Computed values

At the rMS-RPBEl level, Pt2SnGeSe2 (P21) (remark: doubtful: it includes the strain energy of another functional's geometry) shows a formation energy of -0.51 eV/atom.
At the HSE06 level, I substituting for Se (4-fold site) in Ti3Se4 (P63/m) (1 in 16) shows a density of states within about 0.4 eV of the Fermi level of 0.374 states/eV per atom.
At the MACE-MPA-0 (machine-learned potential) level, Ru3Co4Rh (Pmm2) shows a volume of 12.5 Å³/atom.
At the LDA level, the V-Cr-Ir compound V<sub>4</sub>Cr<sub>3</sub>Ir (P4/mmm) shows a density of states within about 0.4 eV of the Fermi level of 0.641 states/eV per atom.
According to r2SCAN+D3(BJ), LaCuO3 (Pbcm) (remark: doubtful) has a hole mass (harmonic mean over directions) of 2.116 m_e.
According to HSE06, a neutral Ba self-interstitial in Ba-Cu-Ga compound Ba<sub>2</sub>CuGa<sub>7</sub> (P4mm) (relative to the pure elements, supercell of 30 atoms) (remark: doubtful: it includes the strain energy of another functional's geometry) has a formation energy of 4.32 eV.
According to BLYP, neutral B in an interstitial position in barium titanium indium oxide (Ba<sub>3</sub>Ti<sub>2</sub>InO<sub>9</sub>) (P-3m1) (simulation box of 30 atoms) (remark: doubtful: the smearing may have much effect on the result) has a spin polarisation near the Fermi level of 13.70 %, a net spin moment of the cell of 0.930 μB and a largest spin moment on one atom of 0.537 μB.
At the SevenNet-l3i5 (machine-learned potential) level, Cu2ZnAlGa (Fmm2) shows a bulk modulus of 97 GPa.
At the PBEsol level, the (010) surface of InGaBP3 (Cm) (5.5 Å film) shows an electron affinity of 4.94 eV.
According to PBEsol, the (001) B27 iron monoboride surface (4.0 Å thick) has a surface energy of 3.18 J/m2.
At the AM05 level, Mg9LaY2 (R-3m) shows a density of states within about 0.4 eV of the Fermi level of 0.904 states/eV per atom.
At the AM05 level, a Pb-on-Al substitution (next to 5 Al, 4 Co and 1 Sc) in Sc-Co-Al compound ScCo<sub>4</sub>Al<sub>8</sub> (Immm) (1-in-16 replacement) (remark: doubtful: it includes the strain energy of another functional's geometry) shows a substitution energy of 1.80 eV.